DFT results

formula & functional & remark & result \\
\hline
decomposition step of surface-bound cyclic C(CHCH$_3$)CHCH(O)CHCHCH to cyclic C(CHCH$_2$)CHCH(O)CHCHCH plus adsorbed H on Mo(111) & harmonic transition-state theory on rev-vdW-DF2 & this method missed its lab check on barriers & base-10 logarithm of the forward reaction rate constant in s⁻¹ at 200 °C 11.1; base-10 logarithm of the forward reaction rate constant in s⁻¹ at 300 °C 11.5; base-10 logarithm of the forward reaction rate constant in s⁻¹ at 400 °C 11.7; log10 of the reverse rate constant in s⁻¹ at 300 °C, per site at unit coverages 6.9 \\
H$_2$O* + I* → HI* + OH* step on the (0001) surface of Ru & harmonic transition-state theory on r2SCAN+rVV10//rev-vdW-DF2 & the same calculation in rev-vdW-DF2 missed its lab check on barriers & base-10 logarithm of the per-site forward rate constant in s⁻¹ at 200 °C and unit coverages -7.2; base-10 logarithm of the per-site forward rate constant in s⁻¹ at 300 °C and unit coverages -3.8; base-10 logarithm of the per-site forward rate constant in s⁻¹ at 400 °C and unit coverages -1.4; log10 of the reverse rate constant in s⁻¹ at 300 °C, per site at unit coverages 13.0 \\